Calculated properties

1. RhSi [P2₁3], slip by [010] on (001), interplanar spacing 1.43 Å at the slip plane: r2SCAN Burgers vector magnitude of the slip 4.683 Å
2. C [Fd3̄m], slip by 1/6[11-2] on (111), glide set, ε∥ = +2% (biaxial, in the slip plane, tension positive): r2SCAN Burgers vector magnitude of the slip 1.482 Å
3. CdS [P63mc], slip by [0001] on (10-10), between atomic planes 2.40 Å apart: r2SCAN Burgers vector magnitude of the slip 6.765 Å
4. Ga₂O₃ [C2/m], slip by [010] on (100), glide-plane interlayer distance 1.82 Å, b the shortest and a the longest cell axis: r2SCAN Burgers vector magnitude of the slip 3.040 Å
5. Ru [P63/mmc], slip by 1/3[1-100] on (0001), under 3% compressive strain along the plane's normal, counting the work against that constant stress: r2SCAN Burgers vector magnitude of the slip 1.561 Å
6. TeZn [F4̄3m], slip by 1/6[11-2] on (111), glide set, p = 2×10²⁰ cm⁻³: r2SCAN Burgers vector magnitude of the slip 2.496 Å
7. InSb [F4̄3m], slip by 1/2[1-10] on (111), shuffle-set slip, in-plane biaxial strain of +2% (positive = tensile): r2SCAN Burgers vector magnitude of the slip 4.728 Å
8. Ge [Fd3̄m], slip by 1/2[1-10] on (111), shuffle-set slip: r2SCAN Burgers vector magnitude of the slip 4.014 Å
9. AsIn [F4̄3m], slip by 1/2[110] on (001), interplanar spacing 1.53 Å at the slip plane: r2SCAN Burgers vector magnitude of the slip 4.320 Å
10. PtSi [Pnma], slip by [010] on (101), cut between planes with d = 1.53 Å, axes chosen so that c > a > b: r2SCAN Burgers vector magnitude of the slip 3.610 Å
11. CSi [F4̄3m], slip by 1/6[11-2] on (111), glide set, p = 2×10²⁰ cm⁻³: r2SCAN Burgers vector magnitude of the slip 1.778 Å
12. GaN [P63mc], slip by 1/3[1-100] on (0001), in the glide set, with 2×10²⁰ free electrons per cm³: r2SCAN Burgers vector magnitude of the slip 1.838 Å
13. MoSi₂ [I4/mmm], slip by 1/2[1-11] on (110), glide-plane interlayer distance 2.25 Å, biaxially stretched by 2% parallel to the slip plane: r2SCAN Burgers vector magnitude of the slip 4.608 Å
14. OZn [P6₃mc], slip by 1/3[-12-10] on (10-10), interplanar spacing 1.87 Å at the slip plane, free-hole concentration 10×10²⁰ cm⁻³: r2SCAN Burgers vector magnitude of the slip 3.236 Å
15. InN [P6₃mc], slip by 1/3[-12-10] on (10-10), interplanar spacing 2.05 Å at the slip plane, free-hole concentration 10×10²⁰ cm⁻³: r2SCAN Burgers vector magnitude of the slip 3.548 Å
16. AsGa [P6₃mc], slip by 1/3[2-1-10] on (0001), shuffle-set slip: r2SCAN Burgers vector magnitude of the slip 3.994 Å
17. Al [Fm-3m], slip by 1/6[11-2] on (111), beside an intrinsic fault, as in twinning: r2SCAN Burgers vector magnitude of the slip 1.631 Å
18. BeO [P6₃mc], slip by 1/3[-12-10] on (10-10), interlayer gap 1.55 Å at the cut, equibiaxial compressive strain of 2% within the slip plane: r2SCAN Burgers vector magnitude of the slip 2.637 Å
19. Ti [P6₃/mmc], slip by 1/3[1-100] on (0001): r2SCAN Burgers vector magnitude of the slip 1.695 Å
20. Si [P6₃/mmc], slip by 1/3[2-1-10] on (0001), shuffle-set slip: r2SCAN Burgers vector magnitude of the slip 3.832 Å
21. CdSe [F4̄3m], slip by 1/6[11-2] on (111), cut through the narrowly spaced double layer, i.e. the glide set: r2SCAN Burgers vector magnitude of the slip 2.504 Å
22. CdTe [F4̄3m], slip by 1/2[1-10] on (111), shuffle set, p = 2×10²⁰ cm⁻³: r2SCAN Burgers vector magnitude of the slip 4.637 Å
23. WSi2 [I4/mmm], slip by [100] on (011), between atomic planes 0.97 Å apart, under 2% tensile biaxial strain in the plane: r2SCAN Burgers vector magnitude of the slip 3.276 Å
24. Re [P6₃/mmc], slip by 1/3[-12-10] on (10-11): r2SCAN Burgers vector magnitude of the slip 2.759 Å